Formula  Space group  Case  Functional  Remark  Overall reaction energy, normalised to the number of atoms removed [eV]
a-Al$_2$O$_3$ with 7.2 F/nm²  -  reaction Al* + 3 F* + 3 Sn(acac)2(g) → Al vacancy + Al(acac)3(g) + 3 SnF(acac)(g) at a top Al atom (originally bonded to 2 O and 2 F), simulation cell with a 1.11 nm² cross-section parallel to the surface  HSE06-D3(BJ)//r²SCAN+rVV10  r2SCAN+rVV10 missed its lab check on which materials etch; one patch of a glass that a learned potential made; the surface is metastable, as it has a lower form  1.35
amorphous HfF$_4$  -  reaction Hf* + 4 F* + 3 HI(g) → Hf vacancy + HfFI3(g) + 3 HF(g) at a top Hf atom (originally bonded to 6 F), simulation cell with a 1.39 nm² cross-section parallel to the surface  ωB97M-V//r²SCAN+rVV10  r2SCAN+rVV10 missed its lab check on which materials etch; one site of one small amorphous model  4.07
CoCl2(10-14)  -  reaction Co* + 2 Cl* + 2 NH3(g) → Co vacancy + CoCl2(NH3)2(g) at a top Co atom (originally bonded to 5 Cl), 1.49 nm² cell  ωB97M-V//r²SCAN+rVV10  not checked against measurements; another spin state is close in energy  0.83
α-AlF3(01-12) at its fivefold site  -  reaction Al* + 3 F* + 2 Hhfac(g) → Al vacancy + AlF(hfac)2(g) + 2 HF(g) at a top Al atom (originally bonded to 5 F), 1.92 nm² cell  r²SCAN+rVV10  this method missed its lab check on which materials etch  4.62
GaF$_3$(01$\bar{1}$2) surface at a six-coordinate site  -  reaction Ga* + 3 F* + 3 CH4(g) → Ga vacancy + Ga(CH3)3(g) + 3 HF(g) at a top Ga atom (originally bonded to 6 F), simulation cell with a 2.01 nm² cross-section parallel to the surface  RPBE//r²SCAN+rVV10  r2SCAN+rVV10 missed its lab check on which materials etch  4.93
surface-fluorinated monoclinic ZrO$_2$($\bar{1}$11) (F coverage: 18.0 atoms/nm²)  -  reaction Zr* + 4 F* + 3 SiBr4(g) → Zr vacancy + ZrFBr3(g) + 3 SiFBr3(g) at a top Zr atom (originally bonded to already come out onto the surface, 6.4 Å from its site, and has 6 F), reconstructed surface, 1.33 nm² cell  r²SCAN+rVV10  this method missed its lab check on which materials etch; the surface has many rebuilt forms, and lower ones may exist; the surface is metastable, as it has a lower form  1.41
ZnO in its bulk form  P63mc  etch reaction ZnO(s) + 2 HCl(g) + N2H4(g) → ZnCl2(N2H4)(g) + H2O(g)  r²SCAN+rVV10  -  -0.96
(010) surface of fluorinated β-Ga$_2$O$_3$, 11.6 F atoms/nm²  -  reaction Ga* + 3 F* + 2 Hacnac(g) → Ga vacancy + GaF(acnac)2(g) + 2 HF(g) (acnac = 4-iminopent-2-en-2-olate) at a top Ga atom (originally bonded to 3 F and 2 O), simulation cell with a 1.37 nm² cross-section parallel to the surface  ωB97M-V//r²SCAN+rVV10  r2SCAN+rVV10 missed its lab check on which materials etch; the surface is metastable, as it has a lower form  3.68
a-HfO$_2$ with 6.7 F/nm²  -  reaction Hf* + 4 F* + CH3OH(g) → Hf vacancy + HfF3(OCH3)(g) + HF(g) at a top Hf atom (originally bonded to 5 F and 1 O), simulation cell with a 1.19 nm² cross-section parallel to the surface  RPBE//r²SCAN+rVV10  r2SCAN+rVV10 missed its lab check on which materials etch; one patch of a glass that a learned potential made; the surface is metastable, as it has a lower form  1.93
ScF$_3$ in its bulk form  Pm-3m  etch reaction ScF3(s) + H(Me2amd)(g) → ScF2(Me2amd)(g) + HF(g) (Me2amd = N,N'-dimethylacetamidinate)  rev-vdW-DF2//r²SCAN+rVV10  only r2SCAN+rVV10 has a lab check's verdict  3.20
F-terminated bixbyite In$_2$O$_3$(111) (3.4 F nm⁻²)  -  reaction In* + 3 F* + 3 Ga(NMe2)3(g) → In vacancy + In(NMe2)3(g) + 3 GaF(NMe2)2(g) at a top In atom (originally bonded to 3 O and 3 F), simulation cell with a 1.78 nm² cross-section parallel to the surface  RPBE//r²SCAN+rVV10  r2SCAN+rVV10 missed its lab check on which materials etch  3.27
β-ZrF$_4$ (100) surface  -  reaction Zr* + 4 F* + 3 iPrOH(g) → Zr vacancy + ZrF(OiPr)3(g) + 3 HF(g) at a top Zr atom (originally bonded to 6 F), simulation cell with a 1.54 nm² cross-section parallel to the surface  HSE06-D3(BJ)//r²SCAN+rVV10  r2SCAN+rVV10 missed its lab check on which materials etch  4.16